Calculated properties

Calculations on Pt4Bi7Sb (R3, #146) with DFT-PBEsol yield a DOS within ~0.4 eV of EF of 0.340 states/eV per atom.